Calculated properties

* HfZr2SnS8 [I-4], pressurized to 2 GPa: HSE06@PBE calculated smallest direct gap 2.227 eV
* W2MoO9 [Cmmm]: HSE06@PBE calculated smallest direct gap 2.633 eV
* V2MnCoAs2 [R3m], -3% (11-20) biaxial strain: PBE+U calculated smallest direct gap 0.642 eV
* WMoS3Te [P3m1], -1.5% biaxial strain in the (0001) plane: HSE calculated smallest direct gap 1.394 eV